Calculated properties

Sn<sub>2</sub>HfGe<sub>3</sub>Se<sub>12</sub> in P1 | PBEsol | formation energy per atom: -0.33 eV atom⁻¹